First-principles data

According to r2SCAN+rVV10, a single Si adatom on α-quartz SiO2(0001) with 9.7 geminal silanols per nm² (remark: not checked against measurements) has an adsorption energy from the free atom, in one structure with a surface group's bond to H opened of -3.617 eV.